Computed values

Q: What does RPBE ΔSCF on r²SCAN+rVV10 geometries give for a Cl atom (bonded to Nb, and to 2 Rh of the surface; one of 2 alike) of intact adsorbed NbCl5 on pristine Rh(111) (1.01 nm⁻² coverage) (remark: not checked against measurements; at best metastable, as a reacted form is lower)?
A: The ΔEB(Cl 2p3/2) + Φ(adsorbate-free surface), relative to the average over 5 Cl bonded to Nb in gaseous NbCl5 is -2.10 eV.

Task: estimate the r²SCAN+rVV10 result for antipolar orthorhombic (Pbca) Hf0.5Zr0.5O2 with Na on 6.25% of the cation sites and compensating vacancies on 4.69% of the O sites (stress-free, one quasi-random Hf15Zr15Na2O61 cell).
Answer: effective coordination number around Na 5.3, mean bond length at Na sites 2.332 angstrom, effective coordination number around Hf 6.6, mean bond length at Hf sites 2.122 angstrom, effective coordination number around Zr 6.4 and mean bond length at Zr sites 2.134 angstrom

Q: What does PBEsol ΔSCF on r²SCAN+rVV10 geometries give for a C atom (in C10H14CuO4; bonded to H and 2 C, and to Cu of the surface) of the adsorbed product of the step Cu(acac)2 → Cu(acac)* + acac* on pristine Cu(111) (1.14 nm⁻² coverage) (remark: its lab check passed, but had no case like this; the product may have lower forms)?
A: The C 1s core-level binding energy (CLBE, Fermi-level reference, aligned to one measured peak) is 283.90 eV.

Task: estimate the r2SCAN result for GaAs (F-43m) with Zr on 3.12% of the Ga sites (6.9×10²⁰ cm⁻³) (periodic array of neutral dopants, at the undoped r2SCAN lattice, no spin-orbit coupling) (remark: not checked against measurements).
Answer: average minority-spin Zr d-level energy in the conduction band above the valence-band edge 1.94 eV, bottom of the minority-spin Zr d level in the conduction band above the valence band edge 1.69 eV, upper edge of the minority-spin zirconium d level in the conduction band above the valence-band maximum 2.33 eV, occupancy of the minority-spin Zr d level in the conduction band 0.0 % and Zr site projection of the spin-minority Zr d-derived conduction-band state 43 %

Task: estimate the HSE06 on r²SCAN geometries result for an O atom (bonded to 4 In; 3.48 Å from the defect) at interstitial H (charge -1; as a hydroxyl; nearest metals In at 2.6 Å, In at 2.8 Å, In at 2.8 Å, In at 2.8 Å and In at 2.8 Å) in amorphous In-Zn oxide (In:Zn = 5:1) (remark: such values missed their lab check; a learned potential made the glass; it may ionize in a larger cell; metals trap two of the electrons, and in HSE06 such forms are almost never as stable as charge +1; includes a lasting rearrangement of the glass; the sign means little, as η is near 1).
Answer: ¹⁷O quadrupole coupling constant (C_Q) -2.07 MHz

Task: estimate the HSE06 result for Te on O's site in α-Al2O3 (R-3c) (net spin 1 μB at charge +1 and 0 μB at charge 0) (remark: from an extrapolated curve; such barriers missed their lab check, and real ones can be far lower).
Answer: classical hole trapping barrier from configuration-coordinate potential energy curves, defect charge 0 before capture 1.51 eV

Task: estimate the r²SCAN ΔSCF on r²SCAN+rVV10 geometries result for a surface Ru atom (bonded to 3 H and 9 Ru, and to Si of the adsorbate; 0.1 Å above the adsorbate-free surface's top heavy atom) beside intact adsorbed SiH2(NEt2)2 on (0001) surface of ruthenium with every fcc hollow occupied by one hydrogen atom (0.63 nm⁻² coverage) (remark: its lab check passed, but had no case like this; at best metastable, as a reacted form is lower).
Answer: Ru 3d5/2 core-level binding energy (CLBE, Fermi-level reference, aligned to one measured peak) 279.76 eV, EB(Ru 3d5/2) − EB(substrate Ru 3d5/2) -0.23 eV, initial-state contribution to the substrate-referenced ruthenium 3d5/2 binding-energy shift -0.12 eV and Ru 3d5/2 core-level shift from the substrate line (final-state part only) -0.11 eV

Task: estimate the r²SCAN on HSE06 geometries result for the complex formed by a La dopant on a Hf site and a Ti dopant on a Hf site in ordered Hf0.5Zr0.5O2 (Pc) (polar orthorhombic phase, Hf and Zr in alternate (001) planes, charge 0, spin 1/2, about C1 symmetry, nucleus: O with 2 Hf at 2.05 to 2.13 Å and 1 Zr at 2.18 Å, 2.68 Å from the atom with the most spin) (remark: a lower, rearranged state exists).
Answer: ¹⁷O quadrupole coupling constant 0.82 MHz and atomic spin population (Voronoi partitioning) 0.051 electrons